DFT results

PBE0-D3(BJ)/SMD//B3LYP-D4 with no outer waters predicts that the reaction of [Cu(H2O)4]⁺ with C2H4NO2⁻ in water yielding dissolved [Cu(C2H4NO2)(H2O)] plus 3 H2O (ligand, in any protonation state: glycinate) (remark: the same calculation in ωB97M-V/SMD missed its lab check; the method's mean absolute error on like measurements is 8.8 log units) has a log K for binding at 25 °C of 12.5.
r²SCAN-D4/SMD//B3LYP-D4 with no outer waters gives the substitution of F⁻ for H2O in [VF2(H2O)4]⁺ to form [VF3(H2O)3] in aqueous solution (remark: the same calculation in ωB97M-V/SMD missed its lab check; the method's mean absolute error on like measurements is 8.8 log units) a log K for binding at 25 °C of 20.2.
ωB97M-V/C-PCM//B3LYP-D4 with no outer waters predicts that the binding of F⁻ to [ZrF2(H2O)6]²⁺ in aqueous solution to form [ZrF3(H2O)5]⁺ and H2O (remark: the same calculation in ωB97M-V/SMD missed its lab check) has a log K for binding at 25 °C of 25.1.
ωB97M-V/SMD//B3LYP-D4 with no outer waters gives the reaction [Ga(H2O)6]³⁺ + HPO4²⁻ ⇌ [Ga(H2PO4)(OH)(H2O)4]⁺ + H2O in aqueous solution (ligand, in any protonation state: phosphate) (remark: this method missed its lab check; the method's mean absolute error on like measurements is 8.1 log units) a log K for binding at 25 °C of 24.4 and a ΔrG⦵(25 °C) of -139.1 kJ mol⁻¹.
ωB97M-V/SMD//B3LYP-D4 with 12 explicit outer waters plus a DLPNO-CCSD(T) correction found without them gives the aqueous equilibrium [Al(H2O)6]³⁺ + CH4N2O ⇌ [Al(CH4N2O)(H2O)5]³⁺ + H2O (ligand, in any protonation state: urea) (remark: the same calculation in ωB97M-V/SMD missed its lab check; the method's mean absolute error on like measurements is 2.3 log units) a log K for binding at 25 °C of 0.2.
ωB97M-V/C-PCM//B3LYP-D4 with no outer waters predicts that the binding of the C2H4NO2⁻ anion to [Sn(H2O)5]²⁺ yielding [Sn(C2H4NO2)(H2O)2]⁺ + 3 H2O in water (ligand, in any protonation state: glycinate) (remark: the same calculation in ωB97M-V/SMD missed its lab check) has a log K for binding at 25 °C of 22.9.
DLPNO-CCSD(T)/CBS//B3LYP-D4 plus ωB97M-V/SMD solvation with no outer waters predicts that the displacement of one H2O from aqueous [In(H2O)6]³⁺ by I⁻ to form [InI(H2O)5]²⁺ (remark: the same calculation in ωB97M-V/SMD missed its lab check; the method's mean absolute error on like measurements is 9.5 log units) has a log K for binding at 25 °C of 9.7.
r²SCAN-D4/SMD//B3LYP-D4 with no outer waters gives the aqueous-phase ligand exchange [Zn(C6H4O2)(H2O)4] + C6H4O2²⁻ → [Zn(C6H4O2)2]²⁻ + 4 H2O (ligand, in any protonation state: catecholate) (remark: the same calculation in ωB97M-V/SMD missed its lab check; the method's mean absolute error on like measurements is 8.8 log units) a log K for binding at 25 °C of 22.1.